Simulation summary

PBEsol run on BaNiSTe (Pmm2), at 2 GPa finished: calculated band gap Eg = 0.00 eV
rev-vdW-DF2 run on TiMoTe4 (P-6m2) finished: atomic volume = 26.3 Å3/atom
PBEsol run on β-molybdenum digermanide (I4/mmm) finished: density = 8.989 g/cm^3, average nearest-neighbor distance = 2.666 Å, lattice parameter along the a axis = 3.298 Å, c = 8.193 Å, d_min(Mo–any atom) = 2.684 Å [experiment: density 8.91 g/cm³ (β, MoSi2 type, calculated from X-ray cell), a = 3.313, c = 8.195 Å (β, X-ray diffraction)]
HSE06@PBE run on Rb₂TeO₃ (rubidium tellurite) (C2/m) finished: calculated band gap Eg = 4.83 eV